Computed values

B3LYP-D4/C-PCM with no outer waters predicts that the [Pd(H2O)4]²⁺ complex in water (sq. planar, 2S + 1 = 1) has a highest harmonic wavenumber of 3761 cm-1.
B3LYP-D4/C-PCM with no outer waters gives aqueous [WO(OH)3(H2O)2] (distorted octahedral, doublet) a highest harmonic wavenumber of 3831 cm-1.